Q: What does r²SCAN+rVV10 give for RuO4 adsorbed on bare copper(100) (1.01 nm² surface unit cell)?
A: The shortest adsorbate–surface O–Cu distance (O of the adsorbate, Cu of the surface) is 1.92 Å, the shortest adsorbate–surface Ru–Cu distance (Ru of the adsorbate, Cu of the surface) is 2.80 Å, the maximum adsorption-induced Ru–O bond stretching in the molecule is 15 % and the net Bader charge of the adsorbed molecule is -1.80 e.